## Fe$_2$CoPd$_3$(110) surface in P4/mmm, 5.6 Å slab
vdW-DF-C09 results
work function φ: 4.6 eV

## Sr$_2$Zn$_2$As$_3$ in C2/m, $\mathrm{Ga_{Zn}}$ (site 1 of 2), 1/12 substitution
r²SCAN results
a: 16.21 angstrom
cell parameter along the b axis: 4.297 angstrom
lattice parameter c: 11.98 angstrom
average distance from the impurity site to the 4 nearest atoms: 2.539 angstrom
lattice volume change on a per-atom basis: 0.377 %